Simulation summary

Formula	Symmetry	Case	Functional	Remark	Electron affinity (EA) [eV]
Pb2SeTe	R3m	(11-20) surface, 6.5 Å film	SOGGA	-	3.59
Rb4OBr2	I4/mmm	(100) surface, 8.1 Å film	GGA-PBEsol	-	1.77
manganese antimonate(11-20) surface	P-31m, no. 162	5.2 Å film	HSE	doubtful: the cell's symmetry or starting geometry may have kept it from a lower structure	5.58
SrBiF₅(010) surface	C2/c, no. 15	8.0 Å film	HSE	-	1.07